DFT results

Formula	Theory	Remark	Result
GaAsSb (Sb content 56.25%)/InAlAs (In content 56.25%) interface on a (001) InP substrate	HSE06 with spin–orbit coupling	-	electron barrier from the first layer into the second -0.092 eV; hole barrier from the first layer into the second 0.693 eV; calculated first layer's gap 0.693 eV; calculated second layer's gap 1.293 eV
AlGaSb (Al content 6.25%)/AlPSb (Sb content 68.75%) interface on a (001) GaAs₀.₃₁₂₅Sb₀.₆₈₇₅ substrate	HSE06 with spin–orbit coupling	-	electron barrier from the first layer into the second -0.106 eV; hole barrier from the first layer into the second 0.700 eV; calculated first layer's gap 0.740 eV; calculated second layer's gap 1.334 eV
PbHf₀.₇₅Ti₀.₂₅O₃/Ba₀.₅Ca₀.₅Hf₀.₂₅Sn₀.₇₅O₃ interface on a (001) PbHf₀.₇₅Ti₀.₂₅O₃ substrate	a dielectric-dependent hybrid with spin–orbit coupling	this method failed a lab check: barrier for electrons	electron barrier from the first layer into the second 0.149 eV
InAs/In0.8125Ga0.1875As on InAs(001)	HSE06 with spin–orbit coupling	-	electron barrier from the first layer into the second 0.020 eV; hole barrier from the first layer into the second -0.057 eV; calculated first layer's gap 0.300 eV; calculated second layer's gap 0.262 eV
BiScO3/SrHf0.5Ge0.5O3 on BiScO3(001)	a dielectric-dependent hybrid with spin–orbit coupling	this method failed a lab check: barrier for electrons	electron barrier from the first layer into the second 2.252 eV
GaAs/Al₀.₉₃₇₅Ga₀.₀₆₂₅As₀.₅₆₂₅P₀.₄₃₇₅ interface on a (001) GaAs substrate	HSE06 with spin–orbit coupling	-	electron barrier from the first layer into the second -0.086 eV; hole barrier from the first layer into the second 0.696 eV; calculated first layer's gap 1.304 eV; calculated second layer's gap 1.914 eV
In₀.₂₅Al₀.₇₅As₀.₁₂₅P₀.₈₇₅/AlGaP (Al content 81.25%) interface on a (001) GaP substrate	HSE06 with spin–orbit coupling	-	electron barrier from the first layer into the second 0.021 eV; hole barrier from the first layer into the second 0.277 eV; calculated first layer's gap 1.910 eV; calculated second layer's gap 2.208 eV
SiGe (Ge content 59.375%)/Si interface on a (001) Si₀.₅Ge₀.₅ substrate	HSE06 with spin–orbit coupling	-	electron barrier from the first layer into the second -0.524 eV; hole barrier from the first layer into the second 0.361 eV; calculated first layer's gap 0.955 eV; calculated second layer's gap 0.793 eV
AlGaAs (Al content 56.25%)/Ge interface on a (110) Ge substrate	HSE06 with spin–orbit coupling	this method failed a lab check: barrier for electrons	electron barrier from the first layer into the second -0.275 eV
Al0.8125Ga0.1875As0.6875P0.3125/GaAs0.8125P0.1875 on GaAs(001)	HSE06 with spin–orbit coupling	-	electron barrier from the first layer into the second 0.062 eV; hole barrier from the first layer into the second -0.521 eV; calculated first layer's gap 1.918 eV; calculated second layer's gap 1.459 eV
β-AlGaO₃/β-Ga₂O₃ interface on a (−201) β-Ga₂O₃ substrate	a dielectric-dependent hybrid with spin–orbit coupling	-	electron barrier from the first layer into the second -0.850 eV; calculated first layer's gap 6.054 eV; calculated second layer's gap 5.050 eV
β-Al₁.₅In₀.₂₅Ga₀.₂₅O₃/β-(Al₀.₆₂₅Ga₀.₃₇₅)₂O₃ interface on a (010) β-Ga₂O₃ substrate	a dielectric-dependent hybrid with spin–orbit coupling	-	electron barrier from the first layer into the second 0.315 eV; calculated first layer's gap 6.176 eV; calculated second layer's gap 6.367 eV